First-principles data

At the r²SCAN ΔSCF on r²SCAN+rVV10 geometries level, a surface Mo atom (bonded to 2 O and 10 Mo, and to O of the adsorbate; 1.1 Å below the adsorbate-free surface's top heavy atom) beside reacted MeSO3H (split into CH3O3S (on Mo) and H (on O)) on Mo(110), with half a layer of O in threefold hollows (2×1) (coverage 0.89 per nm²) (remark: its lab check passed, but had no case like this; other products may be lower) shows a Mo 3d5/2 core-level binding energy (CLBE, Fermi-level reference, aligned to one measured peak) of 228.40 eV, a Mo 3d5/2 CLS relative to the substrate component of 0.50 eV, a Mo 3d5/2 BE shift from the substrate line (initial-state part only) of 0.58 eV and a final-state relaxation term in BE(Mo 3d5/2) − BE(substrate Mo 3d5/2) of -0.08 eV.